DFT results

formula	symmetry	functional	result
PrMo2SbO9	C2/c	r2SCAN	first-neighbor distance r(Mo–O) 1.74 angstrom; first-neighbor distance r(Sb–O) 1.99 angstrom; first-neighbor distance r(Pr–O) 2.43 angstrom
BaRh2Zn	R-3m	r2SCAN	first-neighbor distance r(Rh–Zn) 2.57 angstrom; first-neighbor distance r(Ba–Rh) 2.90 angstrom
La6RuRh2Ir	R3	r2SCAN	first-neighbor distance r(La–Ru) 2.83 angstrom; first-neighbor distance r(La–Rh) 2.87 angstrom; first-neighbor distance r(La–Ir) 2.90 angstrom
RbNa2Ag3As2	R-3m	r²SCAN+rVV10	first-neighbor distance r(Ag–As) 2.55 angstrom; first-neighbor distance r(Na–As) 3.09 angstrom; first-neighbor distance r(Rb–As) 3.62 angstrom